Simulation summary

* manganese metal (space group Fm-3m), at a pressure of 10 GPa: r²SCAN (remark: doubtful: it includes the strain energy of another functional's geometry) enthalpy relative to the P63/mmc phase 17.33 meV/atom